{"formula": "In-Zn-O in the amorphous phase (In:Zn at. ratio 2:1)", "case": "O atom (bonded to 4 In; 2.39 Å from the defect) at an O vacancy holding two H (charge +2; as one H on metal and a hydroxyl; the missing O was bonded to 4 In; nearest metals In at 1.9 Å, In at 2.0 Å, In at 2.4 Å, In at 2.6 Å and In at 3.3 Å)", "xc": "r2SCAN", "remark": "not checked against measurements; a learned potential made the glass; includes a lasting rearrangement of the glass; without the cell's charged background, about 0.2 eV higher per unit of positive charge; with the core hole its sign may differ", "initial-state O 1s binding-energy shift (relative to its element's mean in the defect-free film) [eV]": 0.47, "initial-state O 1s binding-energy shift (relative to the same atom without the defect) [eV]": 0.49}